Computed values

## Pd/Pt(100), single adatom at a close-packed step
r2SCAN+rVV10 results
remark: the program warned about an electronic state
shortest distance to an Pt atom at the bottom of the step: 2.63 Å
adatom Bader charge at the step's foot: 0.14 e
size of the Hirshfeld local spin moment at the step foot: 0.00 Bohr magnetons